Compound	Symmetry	System	Functional	Remark	E_form [eV]
GaAl3N4	P-43m	neutral Al vacancy, 32-atom cell, from the pure elements	DFT (LDA)	-	10.0
Hg3S2Te	P3m1	neutral Hg-on-Te antisite, 24-atom cell, from the pure elements	PET-OMat-S (machine-learned potential)	-	1.0
WMoSe4	P-6m2	neutral Mo-on-W antisite, under +3% of biaxial strain in the (0001) plane, 24-atom cell, from the pure elements	PET-OMat-S+D3(BJ) (machine-learned potential)	-	-0.4
SnGeSi14	Cm	neutral Si vacancy (site 10 of 10), 32-atom cell, from the pure elements	DFT (LDA)	-	2.1
Ga₄TeSeS₂	P3m1	neutral Ga monovacancy (site 2 of 4), 32-atom host supercell, chemical potentials taken from the elemental phases	MACE-MPA-0+D3(BJ) (machine-learned potential)	-	2.7
AgBiS₂	R-3m	neutral antisite Bi on the Ag sublattice, 28-atom host supercell, chemical potentials taken from the elemental phases	PET-OMat-S (machine-learned potential)	-	0.7
GeSiO₄	P2₁	neutral antisite Ge on the Si sublattice, 24-atom host supercell, chemical potentials taken from the elemental phases	PBE+D3(BJ)	doubtful: it includes the strain energy of another functional's geometry	3.8
SnGeSiN4	Cc	neutral Li interstitial, 28-atom cell, from the pure elements	DFT-PBEsol	-	1.7
In₅GaTe₂Se₄	P3m1	neutral antisite Se on the Te sublattice (site 2 of 2), 36-atom host supercell, chemical potentials taken from the elemental phases	PBE+D3	doubtful: it includes the strain energy of another functional's geometry	-0.6
MoAl₁₂	Im-3	neutral Al monovacancy, Mo-rich environment, 26 atoms per supercell	DFT-PBE	doubtful	1.5
MgV2O6	C2/m	neutral Mg-on-V antisite, 27-atom cell, from the pure elements	DFT (LDA)	doubtful: it includes the strain energy of another functional's geometry	5.4
KPd2O3	R-3m	neutral K vacancy, 24-atom cell, from the pure elements	vdW-DF-C09	doubtful: it includes the strain energy of another functional's geometry	3.4